r2SCAN+rVV10 run on 5-layer MoSe2 stacked AbA BcB CaC BcB CaC from bottom to top, site letters run upward through the stack, cations lowercase and anions uppercase (remark: not checked against measurements) finished: average electrostatic potential at the atoms of layer 5 relative to those of layer 4 (layers numbered from the bottom) = -54.1 mV, interlayer electron transfer from layer 4 up to layer 5 = 1.59 ×10¹² cm⁻²